Task: estimate the rev-vdW-DF2 result for the decomposition of surface-bound MoOF4 to surface-bound MoOF3 and fluorine adatom on Mo(321) (remark: this method puts whole depositions too far uphill).
Answer: surface reaction energy ΔE, each adsorbate in its own cell -1.50 eV